Calculated properties

According to r2SCAN, Ag substituting for Au (5-fold site) in Ba2Au3Zn4Ge [P-4m2] (16.7% Ag) has a lattice constant a of 4.667 Å, a lattice constant c of 10.39 Å, a mean distance from the doped site to its 5 nearest neighbours of 2.690 Å and a change in volume per atom of 0.774 %.